DFT results

* Ti2LaKO6 (space group P4/mmm, No. 123), +3% uniaxial strain along [100]: PET-OMat-S (machine-learned potential) energy relative to the unstrained cell 7.469 meV/atom, uniaxial stress, positive in tension 6.313 GPa
* AlGaBN3 (space group P3m1, No. 156): PET-MAD-S 1.6 (machine-learned potential) elastic constant C44 110.5 GPa, Poisson's ratio (Hill average) 0.308, Vickers hardness (empirical estimate) 15.32 GPa, longitudinal speed of sound in a polycrystal 9.044 km/s, transverse speed of sound in a polycrystal 4.763 km/s, elastic Debye temperature 755.2 K
* HfRuSrBaO6 (space group F-43m, No. 216): MACE-MPA-0 (machine-learned potential) bulk modulus 167 GPa
* Sn3PbBa2O9 (space group P4/mmm, No. 123), +1% uniaxial strain along [100]: GGA-PBEsol (remark: doubtful) hole mass (harmonic mean over directions) 1.192 m_e